Calculated properties

Compound & Symmetry & Case & Functional & Result \\
\hline
tetragonal In$_{2}$SbBi & P4mm & - & PBE+D3(BJ) & lattice constant a 4.856 Å; lattice constant c 4.813 Å; density 8.200 g/cm³; mean distance to the nearest neighbour 3.052 Å; mean spacing of the layers 4.813 Å \\
Nb2WMo2 & R-3m & (0001) surface, 9.2 Å film & optB86b-vdW & work function 4.13 eV \\